Relaxed structures from a DFT study of interstitial H at the perfect screw dislocation in InP (F-43m)

They can include metastable forms and reference structures, such as a clean host or a free molecule. Learned potentials proposed many of the starting structures, and made any amorphous part.

The defect in the dipole's cell (HIn288P288, charge -1), relaxed in r2SCAN:
577
Lattice="22.1075 -20.4519 2.0873 21.4886 20.4519 -2.0897 0 0 16.707" pbc="T T T"
In 31.322 10.649 -1.005
P 14.399 9.719 -0.804
P 28.89 9.873 -0.776
In 14.394 7.166 -0.709
P 26.482 6.445 -0.593
P 21.652 9.802 -0.565
In 16.806 10.587 -0.641
In 24.06 10.678 -0.603
P 16.809 13.141 -0.606
In 26.463 14.112 -0.627
P 19.253 6.371 -0.543
In 21.659 7.246 -0.518
P 24.055 13.235 -0.532
In 19.21 14.02 -0.508
In 19.28 3.82 -0.382
P 19.194 16.571 -0.34
In 21.586 17.46 -0.316
In 42.379 0.412 0.041
P 21.497 20.005 -0.005
In 6.028 0.5 0.114
In 14.699 -3.077 0.413
P 5.92 3.038 0.42
In 29.149 -2.968 0.48
In 37.404 3.73 0.474
P 12.348 -4.047 0.742
P 34.993 2.815 0.654
In 8.328 3.853 0.678
P 31.632 -7.241 0.833
In 12.287 -6.565 0.827
P 8.332 6.418 0.779
In 32.556 7.218 0.943
P 10.752 9.78 1.009
P 32.55 9.783 1.043
P 34.066 -3.89 1.15
In 10.749 7.218 1.125
P 9.839 -7.244 1.195
In 34.053 -6.447 1.176
In 13.174 10.6 1.244
In 30.095 3.961 1.344
P 30.111 6.496 1.264
In 27.69 10.711 1.346
H 31.67 0.433 1.428
P 13.23 2.889 1.376
P 15.617 6.335 1.415
P 27.697 13.272 1.428
P 11.15 -0.614 1.521
In 18.026 7.201 1.528
In 25.279 7.285 1.506
P 18.022 9.757 1.464
P 25.279 9.843 1.475
In 20.428 10.632 1.523
In 15.577 14.007 1.461
In 36.454 -3.038 1.615
In 7.345 -2.876 1.571
P 27.717 3.027 1.625
In 15.628 3.778 1.58
P 22.873 6.405 1.579
P 20.421 13.187 1.58
In 22.824 14.063 1.574
P 4.948 -3.781 1.653
P 20.493 2.962 1.738
In 22.893 3.85 1.736
P 22.796 16.616 1.753
P 36.255 -0.513 2.031
P 25.322 -0.422 2.048
In 13.458 0.382 2.002
In 27.687 0.472 1.955
P 18.194 -0.472 2.111
In 20.584 0.418 2.066
In 38.678 0.359 2.108
In 2.382 0.456 2.093
P 7.243 -0.355 2.178
P 20.807 -17.492 2.423
In 23.205 -16.603 2.423
P 23.103 -3.84 2.382
In 18.281 -3.022 2.383
In 25.51 -2.959 2.439
P 15.882 -3.9 2.527
P 38.636 2.903 2.529
In 4.718 3.88 2.525
P 23.179 -14.049 2.57
In 18.323 -13.273 2.616
In 25.586 -13.18 2.644
In 20.733 -9.832 2.616
P 20.727 -7.272 2.557
In 23.134 -6.394 2.562
P 30.434 -3.801 2.629
P 15.913 -14.151 2.726
P 18.325 -10.71 2.674
P 25.583 -10.622 2.667
P 27.991 -7.196 2.704
In 15.893 -6.456 2.669
In 11.039 -3.02 2.701
In 27.991 -9.748 2.804
P 9.555 3.126 2.838
In 13.486 -9.867 2.898
P 13.489 -7.31 2.929
In 30.416 -6.353 2.876
In 33.795 3.747 2.872
P 33.779 6.323 2.975
In 9.488 0.591 3.091
In 32.859 -2.995 3.188
In 31.333 10.659 3.172
P 35.279 -7.302 3.293
In 8.63 -6.331 3.329
In 31.242 0.627 3.336
P 11.986 6.35 3.265
P 31.337 3.138 3.394
In 11.989 3.78 3.388
In 28.91 7.285 3.406
P 14.385 9.762 3.375
P 28.909 9.846 3.405
P 8.667 -3.756 3.523
In 14.395 7.202 3.469
In 16.799 10.611 3.535
In 26.458 14.103 3.543
P 19.243 6.354 3.633
P 26.498 6.434 3.583
P 21.647 9.793 3.61
In 24.054 10.669 3.574
P 16.791 13.166 3.565
P 24.052 13.226 3.642
P 37.674 -3.896 3.7
P 16.852 2.915 3.715
In 26.521 3.878 3.723
In 21.649 7.236 3.658
In 19.196 14.036 3.669
In 40.068 -3.021 3.84
In 3.705 -2.948 3.785
P 24.12 2.999 3.833
In 19.261 3.798 3.797
P 19.169 16.59 3.837
In 21.566 17.472 3.863
P 28.981 -0.369 4.022
P 39.983 -0.475 4.139
In 16.89 0.378 4.134
In 24.197 0.451 4.143
P 14.452 -0.492 4.248
P 3.54 -0.414 4.17
P 21.814 -0.446 4.157
In 42.37 0.413 4.18
P 21.468 20.018 4.171
In 35.104 0.274 4.293
In 5.91 0.459 4.251
P 32.856 -0.838 4.417
P 24.427 -17.45 4.491
In 19.553 -16.663 4.531
P 19.499 -3.88 4.478
In 21.898 -2.994 4.453
In 19.52 -6.434 4.643
P 26.774 -3.776 4.562
In 14.633 -3.038 4.588
In 29.207 -2.894 4.636
P 5.947 3.021 4.597
P 19.546 -14.101 4.69
P 26.806 -14.017 4.738
In 21.953 -13.218 4.664
P 21.955 -10.657 4.706
In 24.366 -9.778 4.743
P 17.116 -7.311 4.741
P 24.365 -7.219 4.667
In 37.386 3.731 4.677
In 17.117 -9.869 4.778
In 26.778 -6.334 4.762
In 14.708 -13.3 4.856
In 29.213 -13.16 4.921
P 14.712 -10.742 4.94
P 29.215 -10.606 4.908
P 12.194 -3.783 4.89
P 34.993 2.827 4.886
In 8.328 3.971 4.899
P 31.647 -7.228 5.013
In 12.231 -6.378 4.995
P 8.319 6.503 4.968
In 31.636 -9.782 5.139
In 32.556 7.19 5.123
P 10.755 9.803 5.184
P 32.548 9.763 5.215
In 10.757 7.242 5.297
P 9.834 -7.223 5.375
In 34.086 -6.46 5.383
P 34.091 -3.95 5.363
In 13.172 10.621 5.447
P 30.132 6.402 5.458
In 27.682 10.7 5.509
P 13.212 2.826 5.585
In 30.14 3.832 5.613
P 15.61 6.312 5.582
P 18.02 9.753 5.629
P 25.275 9.829 5.648
P 27.679 13.256 5.602
In 7.367 -2.92 5.721
In 18.018 7.194 5.699
In 25.28 7.269 5.678
In 20.427 10.633 5.694
P 20.425 13.19 5.745
In 15.581 14.006 5.657
In 22.83 14.071 5.744
P 4.955 -3.796 5.821
In 36.449 -3.047 5.803
P 27.722 3.026 5.821
In 15.612 3.749 5.763
P 22.872 6.401 5.75
P 20.499 2.961 5.906
In 22.901 3.846 5.903
P 22.809 16.627 5.915
In 9.462 0.555 6.042
In 27.847 0.485 6.145
P 18.195 -0.486 6.2
P 25.433 -0.399 6.242
In 20.578 0.413 6.192
P 36.47 -0.528 6.285
P 7.124 -0.413 6.303
In 38.81 0.363 6.286
In 2.37 0.458 6.3
In 13.35 0.344 6.433
In 18.268 -3.03 6.538
P 20.798 -17.492 6.588
In 23.196 -16.607 6.589
P 23.124 -3.829 6.566
In 25.534 -2.942 6.61
P 23.185 -14.049 6.741
P 20.734 -7.266 6.74
In 23.143 -6.386 6.74
P 15.871 -3.916 6.656
P 38.67 2.908 6.704
In 4.714 3.882 6.673
In 18.32 -13.268 6.798
In 25.591 -13.17 6.819
P 25.592 -10.612 6.84
In 20.736 -9.826 6.796
In 15.889 -6.471 6.826
P 30.46 -3.745 6.822
P 15.915 -14.147 6.922
P 18.328 -10.704 6.859
P 28.011 -7.184 6.875
In 13.479 -9.877 7.033
In 28.006 -9.743 6.973
P 13.477 -7.316 7.024
In 30.431 -6.303 7.04
P 9.543 2.99 6.966
In 11.042 -3.131 7.131
In 33.73 3.707 7.092
P 33.769 6.304 7.164
P 33.033 -0.398 7.293
In 31.323 10.638 7.342
In 32.89 -2.903 7.365
P 11.971 6.343 7.432
P 35.276 -7.279 7.525
In 8.607 -6.355 7.516
In 11.941 3.779 7.537
In 28.9 7.291 7.546
P 14.401 9.724 7.536
P 11.148 -0.615 7.611
In 14.394 7.17 7.638
P 28.897 9.845 7.566
P 8.615 -3.796 7.734
P 31.33 2.944 7.676
In 16.808 10.592 7.709
In 24.059 10.678 7.744
P 16.811 13.145 7.739
In 26.462 14.114 7.719
P 19.253 6.371 7.804
P 26.496 6.422 7.757
In 21.659 7.246 7.83
P 21.652 9.803 7.782
P 24.054 13.236 7.816
In 19.21 14.024 7.843
P 37.668 -3.899 7.903
P 16.885 2.927 7.891
In 26.52 3.863 7.921
In 40.059 -3.02 8.036
In 3.719 -2.931 7.951
P 24.11 2.998 8.009
In 19.28 3.82 7.964
P 19.194 16.577 8.005
In 21.588 17.466 8.033
P 3.625 -0.393 8.343
P 21.771 -0.439 8.319
P 28.953 -0.399 8.311
In 17.097 0.4 8.298
In 24.169 0.447 8.279
P 21.5 20.011 8.336
P 14.766 -0.538 8.395
P 39.995 -0.476 8.372
In 35.117 0.299 8.439
In 42.372 0.417 8.381
In 6.024 0.502 8.463
P 19.478 -3.869 8.648
In 21.882 -2.986 8.618
P 24.42 -17.444 8.663
In 19.57 -16.648 8.707
P 26.757 -3.799 8.746
In 21.965 -13.214 8.836
P 24.367 -7.225 8.844
In 19.507 -6.426 8.817
In 14.698 -3.079 8.763
In 29.172 -2.91 8.823
In 31.306 0.502 8.796
P 5.919 3.041 8.77
In 37.418 3.76 8.836
P 19.561 -14.09 8.864
P 26.81 -14.012 8.913
P 21.963 -10.656 8.881
In 24.371 -9.781 8.918
P 17.099 -7.298 8.919
In 26.779 -6.351 8.933
In 14.686 -13.281 9.035
In 17.103 -9.86 8.955
In 8.327 3.854 9.029
In 29.211 -13.134 9.128
P 14.687 -10.709 9.116
P 29.221 -10.58 9.096
P 12.347 -4.05 9.093
P 35.038 2.859 9.073
P 8.332 6.42 9.129
P 31.644 -7.195 9.189
In 12.285 -6.569 9.177
In 31.646 -9.76 9.318
In 32.557 7.222 9.286
P 10.754 9.781 9.354
P 32.553 9.79 9.395
P 9.838 -7.252 9.544
In 10.749 7.218 9.474
In 34.046 -6.339 9.563
P 34.017 -3.762 9.613
P 30.113 6.51 9.627
In 13.18 10.587 9.586
P 13.23 2.887 9.726
In 30.136 3.971 9.707
In 27.69 10.711 9.679
P 15.62 6.329 9.758
In 25.281 7.281 9.844
P 18.025 9.754 9.811
P 25.28 9.841 9.82
P 27.696 13.273 9.771
In 15.594 13.987 9.821
In 7.344 -2.875 9.921
P 11.149 -0.616 9.873
In 15.628 3.773 9.927
P 22.873 6.405 9.925
In 18.028 7.198 9.876
In 20.431 10.63 9.872
P 20.426 13.185 9.927
In 22.828 14.064 9.924
P 4.947 -3.78 10
In 36.446 -3.048 9.998
P 27.746 3.02 10.004
P 20.49 2.963 10.084
In 22.89 3.848 10.077
P 22.8 16.617 10.101
In 27.705 0.451 10.337
P 25.326 -0.416 10.416
In 13.458 0.38 10.352
In 20.581 0.418 10.399
In 2.386 0.459 10.441
P 18.191 -0.472 10.456
P 36.394 -0.513 10.474
P 7.24 -0.354 10.527
In 38.778 0.391 10.488
P 23.101 -3.838 10.733
In 18.281 -3.021 10.731
P 20.811 -17.486 10.766
In 23.208 -16.598 10.77
In 25.504 -2.953 10.78
P 23.186 -14.042 10.92
P 20.73 -7.266 10.908
In 23.138 -6.391 10.91
P 15.882 -3.898 10.877
P 38.679 2.932 10.88
In 4.72 3.88 10.876
In 18.336 -13.256 10.969
In 25.592 -13.171 10.995
P 18.333 -10.696 11.027
P 25.595 -10.611 11.019
In 20.74 -9.824 10.966
In 15.894 -6.453 11.019
P 30.462 -3.734 11.03
P 15.931 -14.125 11.084
P 28.011 -7.171 11.06
In 11.038 -3.021 11.052
In 13.487 -9.862 11.247
In 28.004 -9.729 11.156
In 30.434 -6.308 11.233
P 9.553 3.123 11.189
In 33.802 3.803 11.216
P 13.49 -7.305 11.28
P 33.785 6.369 11.335
In 9.486 0.589 11.442
In 31.333 10.673 11.518
P 35.298 -7.314 11.625
In 31.212 0.662 11.619
P 11.986 6.342 11.613
In 8.629 -6.33 11.676
In 11.988 3.773 11.739
In 28.89 7.327 11.738
P 14.396 9.739 11.713
In 32.862 -2.997 11.781
P 31.354 3.201 11.804
In 14.4 7.183 11.816
P 28.901 9.88 11.752
P 8.666 -3.755 11.873
P 26.49 6.446 11.932
In 16.807 10.593 11.887
In 24.056 10.669 11.921
P 16.808 13.147 11.919
In 26.461 14.103 11.892
P 19.243 6.353 11.984
In 21.649 7.235 12.006
P 21.648 9.793 11.96
P 24.054 13.226 11.992
In 19.21 14.025 12.023
P 37.706 -3.915 12.055
In 3.708 -2.946 12.136
P 16.85 2.915 12.066
In 19.258 3.797 12.145
In 26.505 3.888 12.056
In 40.095 -3.025 12.197
P 24.104 3.009 12.182
P 19.19 16.578 12.19
In 21.584 17.469 12.218
P 40.045 -0.478 12.514
P 3.539 -0.413 12.521
P 21.782 -0.448 12.502
P 28.98 -0.344 12.461
In 16.89 0.379 12.483
In 42.421 0.418 12.544
In 24.15 0.461 12.473
P 21.488 20.013 12.541
P 14.452 -0.491 12.599
In 35.294 0.385 12.624
In 5.91 0.458 12.603
P 24.428 -17.447 12.84
P 19.492 -3.877 12.829
In 21.889 -2.993 12.8
In 19.589 -16.644 12.884
P 26.739 -3.782 12.918
In 14.634 -3.036 12.939
P 5.944 3.019 12.95
P 19.563 -14.086 13.041
In 21.967 -13.209 13.016
P 24.361 -7.219 13.02
In 19.52 -6.43 12.994
In 29.141 -2.873 12.992
P 32.965 -0.603 13.014
In 37.45 3.778 13.017
P 26.805 -14.017 13.09
P 21.96 -10.65 13.058
In 17.123 -9.858 13.129
In 24.37 -9.777 13.093
P 17.117 -7.302 13.093
In 26.772 -6.34 13.113
In 14.718 -13.276 13.204
P 12.194 -3.778 13.243
P 35.049 2.898 13.219
In 29.213 -13.165 13.272
P 14.718 -10.721 13.293
P 29.213 -10.611 13.261
In 12.233 -6.372 13.347
In 8.326 3.964 13.251
P 8.316 6.495 13.321
P 31.643 -7.246 13.364
In 31.637 -9.804 13.489
In 32.544 7.231 13.461
P 10.756 9.782 13.534
In 10.756 7.224 13.649
P 32.547 9.795 13.568
P 9.834 -7.211 13.726
In 34.094 -6.56 13.719
P 34.158 -4.039 13.748
P 30.103 6.502 13.81
In 13.185 10.568 13.79
P 13.212 2.825 13.94
In 30.078 3.957 13.885
P 15.61 6.309 13.939
In 27.678 10.714 13.864
In 25.273 7.28 14.025
P 18.022 9.747 13.988
P 25.272 9.838 14.001
In 20.43 10.627 14.049
P 27.678 13.267 13.957
In 15.594 13.98 14.007
In 7.368 -2.92 14.074
In 15.613 3.746 14.118
P 22.867 6.407 14.104
In 18.02 7.188 14.055
P 20.43 13.184 14.104
In 22.835 14.066 14.1
P 4.956 -3.796 14.172
In 36.508 -3.087 14.158
P 27.696 3.054 14.167
P 20.489 2.963 14.259
In 22.887 3.853 14.253
P 22.815 16.621 14.275
In 9.462 0.553 14.395
In 20.564 0.415 14.545
In 27.707 0.504 14.463
P 36.564 -0.551 14.589
P 18.184 -0.484 14.556
P 25.337 -0.404 14.587
P 7.124 -0.413 14.656
In 38.9 0.386 14.651
In 2.384 0.456 14.662
In 13.353 0.344 14.787
P 20.817 -17.488 14.945
In 23.211 -16.604 14.946
P 23.1 -3.833 14.919
In 18.266 -3.028 14.892
P 15.87 -3.911 15.011
In 25.501 -2.943 14.962
In 4.716 3.876 15.03
P 23.187 -14.049 15.097
In 18.341 -13.25 15.149
In 20.742 -9.821 15.148
P 20.731 -7.263 15.093
In 23.138 -6.388 15.093
P 38.69 2.918 15.055
In 25.593 -13.176 15.175
P 18.334 -10.691 15.212
P 25.584 -10.62 15.195
P 27.987 -7.208 15.229
In 15.891 -6.465 15.18
P 30.397 -3.812 15.164
P 15.934 -14.114 15.271
In 27.998 -9.765 15.329
P 32.976 -0.64 15.256
P 9.543 2.988 15.32
In 13.483 -9.862 15.385
P 13.478 -7.304 15.378
In 30.408 -6.372 15.399
In 33.777 3.783 15.382
In 11.044 -3.129 15.486
P 33.766 6.351 15.503
In 32.836 -3.173 15.707
P 11.97 6.34 15.79
P 35.301 -7.341 15.854
In 8.608 -6.35 15.871
P 31.321 3.109 15.924
In 11.941 3.776 15.893
In 28.879 7.327 15.915
P 11.15 -0.613 15.966
P 8.616 -3.792 16.089
P 37.697 -3.923 16.257
In 3.724 -2.936 16.308
P 16.884 2.929 16.251
In 26.488 3.89 16.255
In 40.084 -3.031 16.385
In 31.09 0.633 16.372
P 24.092 3.004 16.362
P 28.838 -0.448 16.589
In 35.158 0.316 16.563
In 24.128 0.455 16.645
P 40.004 -0.491 16.746
P 3.631 -0.398 16.706
P 21.743 -0.441 16.678
In 17.098 0.402 16.66
P 14.767 -0.536 16.753
P 24.422 -17.448 17.023
P 19.473 -3.87 17.004
In 21.875 -2.988 16.979
In 19.595 -16.642 17.064
P 26.727 -3.807 17.089
P 19.563 -14.088 17.218
In 21.968 -13.214 17.192
P 21.959 -10.657 17.235
P 24.356 -7.23 17.198
In 19.507 -6.427 17.173
P 26.805 -14.02 17.27
In 17.107 -9.856 17.31
In 24.367 -9.786 17.274
P 17.098 -7.296 17.274
In 26.767 -6.363 17.291
In 14.698 -13.264 17.384
In 29.208 -13.15 17.483
P 14.689 -10.698 17.469
P 29.211 -10.599 17.451
In 31.641 -9.8 17.671
